First-principles data

1. IrSi64 (R-3m, No. 166), point defect He(i): DFT (r2SCAN) binding energy of an extra helium atom to the host lattice -1.02 eV, relaxation volume of one He interstitial 3.4 Å^3, change in total cell magnetisation on addition of one helium atom 0.00 μ_B
2. Ni7PtSi8 (P-1), interstitial He: DFT (r2SCAN) binding energy of an extra helium atom to the host lattice -3.47 eV, relaxation volume of one He interstitial 6.7 Å^3, change in total cell magnetisation on addition of one helium atom 0.00 μ_B
3. ErNi4In (F-43m, No. 216), point defect He(i): DFT (r2SCAN) (remark: 4f moments left out) binding energy of an extra helium atom to the host lattice -3.59 eV, relaxation volume of one He interstitial 9.0 Å^3, change in total cell magnetisation on addition of one helium atom 0.00 μ_B
4. ordered In0.875Al0.125P (F-43m, No. 216), point defect He(i): r²SCAN+rVV10 binding energy of an extra helium atom to the host lattice -0.62 eV, relaxation volume of one He interstitial 3.4 Å^3, change in total cell magnetisation on addition of one helium atom 0.00 μ_B
5. Ba2ZnGa (P21/m, No. 11), point defect He(i): DFT (r2SCAN) binding energy of an extra helium atom to the host lattice -0.57 eV, relaxation volume of one He interstitial 6.2 Å^3, change in total cell magnetisation on addition of one helium atom 0.04 μ_B
6. Nb3Si (I-4, No. 82), point defect He(i): DFT (r2SCAN) binding energy of an extra helium atom to the host lattice -3.11 eV, relaxation volume of one He interstitial 5.3 Å^3, change in total cell magnetisation on addition of one helium atom 0.00 μ_B
7. NiP (Pbca), interstitial He: DFT (r2SCAN) binding energy of an extra helium atom to the host lattice -3.08 eV, relaxation volume of one He interstitial 6.7 Å^3, change in total cell magnetisation on addition of one helium atom 0.00 μ_B
8. CoNi3Si4 (P21/m, No. 11), point defect He(i): DFT (r2SCAN) binding energy of an extra helium atom to the host lattice -3.96 eV, relaxation volume of one He interstitial 7.1 Å^3, change in total cell magnetisation on addition of one helium atom 0.00 μ_B
9. CaRu2B2 (I4/mmm), interstitial He: DFT (r2SCAN) binding energy of an extra helium atom to the host lattice -1.27 eV, relaxation volume of one He interstitial 7.1 Å^3, change in total cell magnetisation on addition of one helium atom 0.00 μ_B
10. Sc2NiAl8 (P4/mmm), interstitial He: DFT (r2SCAN) binding energy of an extra helium atom to the host lattice -1.68 eV, relaxation volume of one He interstitial 5.0 Å^3, change in total cell magnetisation on addition of one helium atom 0.00 μ_B
11. V5Al2C3 (R-3m, No. 166), point defect He(i): DFT (r2SCAN) (remark: in a cell of 30 atoms) binding energy of an extra helium atom to the host lattice -4.08 eV, relaxation volume of one He interstitial 7.2 Å^3
12. Pd6Ag3Te (P21/m, No. 11), point defect He(i): DFT (r2SCAN) binding energy of an extra helium atom to the host lattice -2.56 eV, relaxation volume of one He interstitial 14.9 Å^3, change in total cell magnetisation on addition of one helium atom 0.00 μ_B
13. gadolinium ruthenate (Fd-3m, No. 227), point defect He(i): DFT (r2SCAN) binding energy of an extra helium atom to the host lattice -1.17 eV, relaxation volume of one He interstitial 2.5 Å^3, change in total cell magnetisation on addition of one helium atom 0.00 μ_B
14. NiRhAs (P4/nmm, No. 129), point defect He(i): DFT (r2SCAN) binding energy of an extra helium atom to the host lattice -3.48 eV, relaxation volume of one He interstitial 9.1 Å^3, change in total cell magnetisation on addition of one helium atom 0.00 μ_B
15. Zr4AlC2 (Cmcm, No. 63), point defect He(i): DFT (r2SCAN) binding energy of an extra helium atom to the host lattice -2.12 eV, relaxation volume of one He interstitial 2.2 Å^3, change in total cell magnetisation on addition of one helium atom 0.00 μ_B
16. Nb2Mn3Al (P63/mmc, No. 194), point defect He(i): DFT (r2SCAN) binding energy of an extra helium atom to the host lattice -3.27 eV, relaxation volume of one He interstitial 8.0 Å^3, change in total cell magnetisation on addition of one helium atom 0.49 μ_B